Simulation summary

Calculations on the Ta adatom on the Si/Ta-terminated (110) surface of CuAl2-type Ta2Si (ideal bulk truncation, energetically most favorable termination) with PBEsol + transition-state theory with r2SCAN vibrations (remark: the same calculation in r2SCAN missed its lab check on pure metals' adatoms; its lowest form is Ta on Si's site plus Si adatom; this ideal face wouldn't be stable in equilibrium) yield a log10 of the defect's own diffusion coefficient in cm²/s at 300 °C (along [001]) of -21.3, a log10 of the surface mass-transport diffusivity δD in cm³/s at 100 °C (along [001], stoichiometric crystal) of -57.3, a log10 of the surface mass-transport diffusivity δD in cm³/s at 300 °C (along [001], stoichiometric crystal) of -40.7 and a log10 of the surface mass-transport diffusivity δD in cm³/s at 400 °C (along [001], stoichiometric crystal) of -36.0.